Relaxed structures from a DFT study of the reaction Cu(P(CH3)3)(acac)* → Cu(acac)* + P(CH3)3* on Al-terminated θ-CuAl2(001) precovered with 16.4 H per nm²

They can include metastable forms and reference structures, such as a clean host or a free molecule. Learned potentials proposed many of the starting structures, and made any amorphous part.

A slab (Al80Cu30H30), relaxed in rev-vdW-DF2 with the first 60 atoms held:
140
Lattice="13.5152 0 0 0 13.5152 0 0 0 25" pbc="T T F"
Al 2.275 0.068 6
Al 5.474 0.428 6
Al 13.447 2.275 6
Al 3.131 2.635 6
Al 7.681 2.771 6
Al 10.88 3.131 6
Al 5.338 4.978 6
Al 8.537 5.338 6
Al 13.087 5.474 6
Al 2.771 5.834 6
Al 10.744 7.681 6
Al 0.428 8.041 6
Al 4.978 8.177 6
Al 8.177 8.537 6
Al 2.635 10.384 6
Al 5.834 10.744 6
Al 10.384 10.88 6
Al 0.068 11.24 6
Al 8.041 13.087 6
Al 11.24 13.447 6
Cu 0 0 7.218
Cu 9.461 1.352 7.218
Cu 5.406 2.703 7.218
Cu 1.352 4.055 7.218
Cu 10.812 5.406 7.218
Cu 6.758 6.758 7.218
Cu 2.703 8.109 7.218
Cu 12.164 9.461 7.218
Cu 8.109 10.812 7.218
Cu 4.055 12.164 7.218
Al 3.987 0.924 8.435
Al 7.186 1.284 8.435
Al 11.736 1.419 8.435
Al 1.419 1.779 8.435
Al 9.393 3.627 8.435
Al 12.591 3.987 8.435
Al 3.627 4.122 8.435
Al 6.826 4.482 8.435
Al 1.284 6.33 8.435
Al 4.482 6.69 8.435
Al 9.033 6.826 8.435
Al 12.232 7.186 8.435
Al 6.69 9.033 8.435
Al 9.889 9.393 8.435
Al 0.924 9.529 8.435
Al 4.122 9.889 8.435
Al 12.096 11.736 8.435
Al 1.779 12.096 8.435
Al 6.33 12.232 8.435
Al 9.529 12.591 8.435
Cu 0 0 9.653
Cu 9.461 1.352 9.653
Cu 5.406 2.703 9.653
Cu 1.352 4.055 9.653
Cu 10.812 5.406 9.653
Cu 6.758 6.758 9.653
Cu 2.703 8.109 9.653
Cu 12.164 9.461 9.653
Cu 8.109 10.812 9.653
Cu 4.055 12.164 9.653
Al 10.969 3.091 10.739
Al 0.459 7.975 10.745
Al 2.336 0.107 10.767
Al 5.499 0.44 10.78
Al 13.461 2.282 10.791
Al 3.129 2.629 10.833
Al 8.507 5.304 10.798
Al 13.088 5.424 10.763
Al 2.753 5.865 10.841
Al 10.667 7.703 10.751
Al 4.967 8.189 10.825
Al 8.129 8.543 10.769
Al 5.853 10.71 10.792
Al 10.394 10.973 10.765
Al 7.644 2.743 10.887
Al 5.357 5.027 10.867
Al 2.681 10.351 10.873
Al 0.001 11.275 10.905
Al 8.021 13.081 10.876
Al 11.255 13.465 10.868
Cu 4.128 12.152 12.02
Cu 9.388 1.303 12.124
Cu 1.315 4.097 12.084
Cu 10.889 5.348 12.119
Cu 6.77 6.763 12.148
Cu 2.708 8.092 12.099
Cu 12.205 9.432 12.109
Cu 8.107 10.837 12.128
Cu 0.044 0.074 12.198
Cu 5.405 2.801 12.193
H 0.695 1.598 12.518
Al 12.481 7.084 12.773
Al 9.32 3.674 12.86
H 5.165 1.401 12.978
Al 3.57 4.376 12.973
Al 9.139 6.864 13.016
Al 9.851 9.347 13.003
Al 0.932 9.561 13.041
Al 1.93 12.102 13.022
Al 11.528 1.463 13.143
Al 4.628 7.154 13.337
Al 7.12 8.894 13.275
Al 7.308 1.439 13.406
H 5.342 9.516 13.448
Al 6.234 11.872 13.36
Al 9.291 12.632 13.373
Al 6.62 4.648 13.453
H 11.493 9.789 13.521
H 0.848 4.015 13.59
Al 12.584 4.327 13.619
H 10.859 11.93 13.585
H 4.372 12.186 13.554
H 2.851 1.524 13.688
H 0.112 6.628 13.947
H 6.621 13.43 13.876
H 12.298 2.665 13.975
H 8.238 4.138 14.046
H 4.125 5.634 13.959
H 1.468 10.849 14.05
Al 12.314 12.586 14.066
Al 1.363 0.936 14.155
Al 1.707 7.297 14.159
Al 4.266 2.187 14.383
H 11.501 0.522 14.627
H 3.42 3.631 14.609
H 0.881 8.759 14.626
H 2.116 12.969 14.566
H 7.211 2.086 14.872
H 4.844 7.774 14.91
H 6.069 11.19 14.915
H 8.828 12.783 14.908
H 6.082 4.723 14.974
H 6.978 8.958 15.054
Al 5.356 9.524 15.138
H 12.506 4.79 15.151
H 12.904 11.834 15.341
H 0.685 1.603 15.42
H 2.237 6.563 15.468
H 4.655 1.442 15.719
H 4.387 9.85 16.345
